First-principles data

HSE06-D3(BJ)//r2SCAN+rVV10 with a CCSD(T) cluster correction gives the etch step (*O)3Si(OH) + HF(g) + H2O(g) → (*O)2SiF(OH) + *OH + H2O(g) (HF breaking the Si-O back bond, with H2O as the proton's relay) on (10-10) face of α-quartz SiO₂ carrying 7.6 vicinal silanol groups per nm² (lateral cell size: 1.31 nm²) (remark: not checked against measurements) a co-adsorption energy of both molecules before reaction (negative if bound) of -1.19 eV, a reaction energy (from the separated reactants to the separated products) of 0.35 eV and a reaction energy (from the separated reactants to the adsorbed products, before desorption) of -0.06 eV.
rev-vdW-DF2 predicts that C adatoms on the ferromagnetic Ni(111) face (C at 2.1 at./nm², strongest binding site) (remark: this method missed its lab check on pure metals) has an adsorption energy (C taken from gaseous CH4 minus 2 H2, negative if exothermic) of 2.01 eV.
HSE06 on r2SCAN geometries gives an O atom (bonded to 2 Ga and 1 Zn; 3.08 Å from the defect) at interstitial H (charge +1; as a hydroxyl; nearest metals Ga at 2.3 Å, Ga at 2.6 Å, In at 2.7 Å, Zn at 3.0 Å and Ga at 3.2 Å) in amorphous In-Ga-Zn oxide (In:Ga:Zn = 1:4:1) (remark: such values missed their lab check; a learned potential made the glass; the sign means little, as η is near 1) a quadrupole coupling C_Q of ¹⁷O of 4.95 MHz.
r2SCAN on r2SCAN+rVV10 geometries predicts that a slab model of the orthorhombic Pca21 ZrO₂ (011) surface (free-standing, 6 cation layers) (polar axis [001], coverage of 3 H₂O per 38 Å² on each face, with 1 H⁺ per 38 Å² shifted from the positive face to the negative face) (remark: not checked against measurements; the bare film is only metastable) has an energy change from the bare film (per cell, taking up H2O, negative if favorable) of -9.120 eV.
RPBE on rescaled r2SCAN geometries gives a freestanding [110]-oriented nanowire, 0.99 nm in diameter, of OsAl (space group Pm-3m) (Al₁₂Os₁₂ per period, 24 atoms in total) (remark: partly reconstructed from the ideal cut) a density of states at the Fermi level of 0.314 states/(eV atom).
HSE predicts that a Si vacancy near the interface of a HfO₂/SiO₂ stack on Si(110) (0.6 Å into the Si from interface 4, the lower (110) face of Si against SiO2, at a site bonded to 1 O + 3 Si) (remark: one site in one model; the defect moves or rebonds away from this site) has a net spin moment (charge state 0) of 0.00 μB and a shortest distance across the vacancy, O-Si (charge state 0) of 1.64 Å.
transition-state theory with Eckart tunneling on CCSD(T)//ωB97X-D3(BJ) gives the bimolecular gas-phase addition step BCl₃ + MoOCl₃ → Mo(BCl₂O)Cl₄ (remark: not checked against measurements; may be far slower at low pressure; its basis overbinds saddles with such heavy atoms, so the barrier is probably too low) a log10 of the rate constant in cm³ molecule⁻¹ s⁻¹ (100 °C, high-pressure limit) of -16.6, a log10 of the rate constant in cm³ molecule⁻¹ s⁻¹ (200 °C, high-pressure limit) of -16.4, a log10 of the rate constant in cm³ molecule⁻¹ s⁻¹ (300 °C, high-pressure limit) of -16.2 and a log10 of the rate constant in cm³ molecule⁻¹ s⁻¹ (400 °C, high-pressure limit) of -16.1.
DFT-LDA predicts that zinc-blende-type AlN alloyed with Be and Si at cation fractions of 16.7% and 16.7%, respectively (no applied stress, one SQS realization with cell contents Al₃₂Be₈Si₈N₄₈) (remark: not checked against measurements) has an energy relative to the wurtzite phase of 8.3 meV per formula unit.
PBE0-D3(BJ)//ωB97X-D3(BJ) predicts that the gas-phase abstraction Cu(P(CH3)3)(acac) + OH → Cu(CH3C(O)CHC(CH2)O)(P(CH3)3) + H2O (acac: acetylacetonate) (remark: the same calculation in ωB97M-V missed its lab check on activation energies) has an activation enthalpy at 298 K (from separated reactants, doublet path) of -24.3 kJ/mol.
GGA-PBEsol predicts that antipolar orthorhombic (Pbca) Hf₀.₇₅Zr₀.₂₅O₂ doped with 3.12 cat.% Sr, charge-compensated by oxygen vacancies on 1.56% of the O sites (no applied stress, one SQS realization with cell contents Hf₂₃Zr₈SrO₆₃) (remark: not checked against measurements) has an energy relative to the polar Pca21 phase of -16.1 meV per formula unit.
DD-RSH-CAM gives a Ta interstitial defect in zircon (ZrSiO₄) (remark: a lower state may be missing; spin-orbit coupling matters here, and is left out; less sure for a partly filled d or f shell; the carriers may be the host's own; a charge may not be stable; this method missed its lab check) a transition level above valence band (-2/-3) of 7.20 eV and a transition level below conduction band (-2/-3) of 0.80 eV.
TASK on r2SCAN geometries predicts that boron-doped InP (F-43m) with a dopant concentration of 6.1×10²⁰ atoms/cm³ (3.12% of the indium replaced) (periodic doping, neutral charge state, lattice vectors held at pristine r2SCAN+rVV10 values, SOC off) (remark: not checked against measurements) has a number of free carriers per dopant in the host's bands of 0.00.
GGA-PBEsol gives the band of the bend of CH bonded to two C (the 6th highest in wavenumber of 6 such; 2 modes per cell) at the reacting site after the step RuCp2 → Ru(C5H5)* + C5H5* on pristine Al(111) slab (slab model with a cell area of 1.1 nm²) (remark: such values missed their lab check in r2SCAN+rVV10; the product may have lower forms) a harmonic wavenumber (intensity-weighted mean) of 730 cm-1.
HSE06//r2SCAN+rVV10 gives the reaction 1/2 H2(g) → H(surface) on H-passivated Ge(110) slab, one H per top Ge atom, with 8.8 H per square nanometre adsorbed on it (in-plane supercell area: 1.36 nm2) (remark: r2SCAN+rVV10 missed its lab check on metals; a rebuilt layer, which a real surface needn't reach) a mean reaction energy (from zero up to this coverage) of 0.19 eV.
RPBE + transition-state theory with r2SCAN vibrations predicts that a surface Si vacancy on Si-terminated WSi₂(101) (C11b phase) (most stable bulk-truncated termination) (remark: the same calculation in r2SCAN missed its lab check on pure metals' adatoms; this ideal face wouldn't be stable in equilibrium) has a log10 of the defect's own diffusion coefficient in cm²/s at 300 °C (across [010]) of -13.0.
r2SCAN+rVV10 gives Sb₂Te₃ (space group R-3m) (tetradymite structure, shear strain on (0001) toward [2-1-10] with the other five stress components relaxed) a volume change (at 5.7% shear strain) of 0.9 %, a volume change (at 6.1% shear strain) of 1.1 % and a volume change (at 7% shear strain) of 1.5 %.
HISS gives oxygen at an interstitial site near the junction of orthorhombic-phase HfO₂(100) and amorphous SiO₂ (4.8 Å into the amorphous SiO2 from interface 1, bonded to 2 Si at charge 0, bonded to 2 Si at charge -2, Fermi level at the VBM of orthorhombic HfO2, against O2 molecules) (remark: one site in one model; the defect moves or rebonds away from this site; not checked against measurements) a formation energy (charge 0) of 1.88 eV.
PBEsol at r2SCAN's lattice gives a Li interstitial defect paired with substitutional Pt in Si (charge +1, C3v symmetry, atom: the defect's Li, with 9 Si and 1 Pt as neighbours) (remark: the ground state's spin is unsure) a single-atom (Einstein) wavenumber (stiffest axis, with all other atoms held, 64-site cell, one k-point) of 422 cm-1.
r²SCAN predicts that He migration by the interstitial mechanism in IrSi (space group Pnma) (on the way He takes a site of Si and pushes that atom out, at the highest saddle for diffusion along [010], He next to 4 Si and 6 Ir, host Si displaced off the lattice sites) has a shortest He-Si distance of 2.26 Å, a shortest He-Ir distance of 2.29 Å, a distance of He from the nearest ideal Si site (a vacated one) of 1.37 Å and a length of He's hop of 1.70 Å.
ωB97M-V with measured sublimation enthalpies and rev-vdW-DF2's formation energy of the solid gives the Mo(CO)₆/SiH₃N(CH₃)₂ process 5 Mo(CO)₆ (gas) + 3 SiH₃N(CH₃)₂ (gas) -> Mo₅Si₃ (solid) + 3 CH₃NCH₂ (gas) + 30 CO (gas) + 6 H₂ (gas) (remark: this method missed its lab check) a reaction enthalpy at 298 K of 11.53 eV.
GGA-PBEsol predicts that Y_1 on Rh(110) has an energy change on exchange with a surface atom of -0.014 eV.
r²SCAN gives one Cl atom captured by the Al monovacancy in V₂AlC (space group P6₃/mmc) (relative to the defect-free crystal, Cl adjacent to 3 V, HCl as Cl source and H₂ as by-product, pure Al as reservoir for the removed Al) (remark: not checked against measurements) a solution energy (without zero-point energy) of 3.48 eV and a solution energy (with zero-point energy) of 3.48 eV.
binary-encounter-Bethe (BEB) theory on G0W0 levels//ωB97X-D3(BJ) gives gaseous AlMe2(OPh) (name: dimethyl(phenoxo)aluminium) (remark: not checked against measurements) an electron energy at the peak of the ionization cross section of 72 eV.
DD-PBE0 predicts that V_O in a-In-Nb-O (In:Nb = 5:1) (remark: a learned potential made the glass; not checked against measurements; single trapped electrons weren't searched, and may be lower in hybrids; at some sites another trap is over 1 eV lower) has a standard deviation over sites of the transition level (+2/0, with both charges kept at one site) of 0.30 eV.